Computed values

LAK on r2SCAN geometries gives an O atom (bonded to 2 In and 1 Zn; 3.53 Å from the defect) at interstitial H (charge -1; as a hydroxyl; nearest metals Ga at 2.5 Å, Zn at 2.5 Å, Ga at 2.9 Å, Zn at 2.9 Å and Zn at 3.2 Å) in amorphous InGaZnO4 of low density (4.75 g/cm³) (remark: such values missed their lab check; a learned potential made the glass; metals trap two of the electrons, and in HSE06 such forms are almost never as stable as charge +1; includes a lasting rearrangement of the glass) a ¹⁷O C_Q of 4.79 MHz.